shorted MIM capacitor with a wurtzite Al0.67Sc0.33N(0001) dielectric and Al(111) electrodes, 8 cation planes thick, ordered alloy with zigzag chains of the rarer cation, fcc Al strained to fit the film, abrupt single-domain model, with 2/3 N added for each outermost cation at its top interface, polarized away from the top interface / PBEsol on r2SCAN+rVV10 geometries (remark: not checked against measurements; an electrode reconstructed; an electrode reconstructed in the reference capacitor) / shift of the top interface's electron barrier from the stoichiometric interface's -0.02 eV
SnI3 + F⁺ + 2e⁻ channel in the electron ionization of gas-phase SnFI3 / ωB97M-V//ωB97X-D3(BJ) (remark: not checked against measurements) / thermochemical threshold energy at 0 K 21.90 eV
Ga-doped SiGe (F-43m, 6.25% of Si sites substituted, 1.5×10²¹ cm⁻³), non-SOC calculation, ordered alloy host at its undoped r2SCAN lattice constants, periodic neutral impurity array / HSE06 on r2SCAN geometries (remark: this method missed its lab check) / calculated change in the band gap (undoped host with as many holes in jellium) 0.002 eV / optical effective mass (undoped host with as many holes in jellium) 0.348 m_e / unscreened plasma energy (undoped host with as many holes in jellium) 2.41 eV
TaCpN adsorbed on N-terminated ε-TaN(10-11) / optB88-vdW//rev-vdW-DF2 (remark: the same calculation in rev-vdW-DF2 missed its lab check) / formation energy (against Ta(s), CH4(g), NH3(g) and H2(g)) 2.38 eV
low-density amorphous InGaZnO4 (5.24 g/cm³), In atom (neighbours O at 2.03, 2.08, 2.09, 2.17 and 2.36 Å; nearest metal Zn at 3.03 Å; 2.63 Å from the defect) at interstitial H (charge +1; as a hydroxyl; nearest metals Ga at 2.3 Å, Zn at 2.5 Å, In at 2.6 Å, Ga at 2.8 Å and Zn at 3.4 Å) / r2SCAN ΔSCF (remark: not checked against measurements; a learned potential made the glass; includes a lasting rearrangement of the glass; without the cell's charged background, about 0.2 eV higher per unit of positive charge) / core-level In 3d binding-energy shift (relative to its element's mean in the defect-free film) 0.12 eV
gaseous TeMe(OSiMe3) / PBE0-D3(BJ) / dipole moment 1.38 D / HOMO energy -5.78 eV / calculated HOMO-LUMO gap 4.45 eV / zero-point energy 397.9 kJ/mol / standard entropy at 298 K 464 J/(mol K) / harmonic wavenumber of the strongest infrared band 913 cm-1
m-hafnium oxide, As_O, threefold O site, charge -1, As relaxed off the site, no free-carrier scattering, 1e20 defects/cm³, axes a < b < c / PBEsol (partly with r2SCAN force constants) + T-matrix and Boltzmann transport (remark: the same calculation in r2SCAN missed its lab check on dopants that give free carriers; the defect's scattering is probably a little low; the host's anharmonic force constants fit less well than usual) / lattice thermal conductivity at 300 K (along a) 9.58 W/(m K) / lattice thermal conductivity at 300 K (along b) 10.6 W/(m K) / lattice thermal conductivity at 300 K (perpendicular to a and b) 8.43 W/(m K)
amorphous Si3N4 with 4.3 NH2 and 4.3 NH per nm², reaction [C4H11N]* + MoO2Cl2 → [C4H11N]·MoO2Cl2 at a full inhibitor layer of butylamine (bound by BuNH2 → C4H11N*; 1.7 per nm²), less one molecule per cell,, 1.16 nm² cell, gas at 10 Pa / transition-state theory on r2SCAN+rVV10 (remark: not checked against measurements; its edge-sharing tetrahedra may be unusually reactive; one patch of a glass that a learned potential made; the reference layer relaxed to a lower form; the slab has a lower form; with estimated vibrations) / log10 of the net rate per site in s⁻¹, ignoring competing reactions (250 °C) -7.0 / log10 of the net rate per site in s⁻¹, ignoring competing reactions (400 °C) -4.1 / log10 of the net rate per site in s⁻¹, ignoring competing reactions (550 °C) -3.3
wurtzite AlN with 8.33% Ca and 8.33% Hf on the cation sublattice, film orientation (0001), -2% biaxial strain, single quasi-random Al40Ca4Hf4N48 supercell, mono-domain / LDA (remark: not checked against measurements) / elastic constant C11 346 GPa / elastic constant C12 162 GPa / elastic constant C13 128 GPa / elastic constant C33 328 GPa / elastic constant C44 85 GPa
hydroxylated m-ZrO2(-111) with 4.5 bridging OH/nm², reaction OH* + aniline → NHPh* + H2O, 1.33 nm² supercell / rev-vdW-DF2//r2SCAN+rVV10 (remark: r2SCAN+rVV10 missed its lab check on barriers; includes a rearrangement of the surface) / activation barrier (from the adsorbed state) 0.50 eV
lanthanum and gallium co-doped monoclinic ZrO2 (P21/c) on 3.12% and 3.12% of cation sites respectively, with 1.56% of O sites vacant for charge compensation, zero stress, one Zr30LaGaO63 special quasirandom structure (SQS) / r2SCAN+rVV10 (remark: not checked against measurements) / mean optical permittivity 4.85
monoclinic gallium oxide, N_O, 3-fold Ga-coordinated O site, mean distance 1.91 Å, total magnetic moment 1 μB for q = +2 and 0 μB for q = +1, metastable configuration for q = +1 / DD-r2SCAN (remark: the host also self-traps holes; such barriers missed their lab check, and real ones can be far lower) / classical capture barrier from the configuration-coordinate curves (hole capture at charge +1) 0.15 eV / Marcus capture barrier (hole capture at charge +1) 0.16 eV
SiCl3I adsorbed on Ni/Si-terminated NiSi(111) / detailed balance with unit sticking on rev-vdW-DF2 (remark: this method missed its lab check on binding energies) / log10 of the desorption rate constant in s⁻¹ (200 °C) 11.2 / log10 of the desorption rate constant in s⁻¹ (300 °C) 12.1 / log10 of the desorption rate constant in s⁻¹ (400 °C) 12.6
loss of H⁻ from CHI2 on gas-phase electron attachment to leave neutral CI2 / ωB97M-V//ωB97X-D3(BJ) (remark: not checked against measurements) / thermochemical threshold energy at 0 K 3.17 eV
the reaction Al(CH3CH(CH2)CH3)Cl* → AlCl* + CH3CH(CH2)CH3* on Al-terminated Al3Ti(110) / RPBE//rev-vdW-DF2 / activation barrier from the adsorbed reactant 0.47 eV
gaseous ReOCl2⁻, singlet, anion of: dichlorooxorhenium / PBE0-D3(BJ)//ωB97X-D3(BJ) / electronic energy of the triplet relative to the singlet 0.15 eV